Computed values

Q: What does DFT-HSE06 give for CsRb<sub>2</sub>MnO<sub>4</sub> in I-42m?
A: The total magnetic moment per atom is 0.25 μ_B/atom.